Computed values

- Si substituting for Cu at the Σ5 (310)[001] symmetric tilt grain boundary in fcc Cu, one Si atom per 0.20 nm² of boundary, pulled along its normal at 0 K with the lateral lattice held, 40-site bicrystal 3.6 Å across at its narrowest with boundaries 12 Å apart: RPBE (remark: not checked against measurements; too small to tell from the scatter between runs) relative change in ideal tensile strength σ_max from the clean-boundary value 2.7 %